## Nb11W (Immm), at 20 GPa
GFN1-xTB (tight binding) results
volume: 16.6 A^3/atom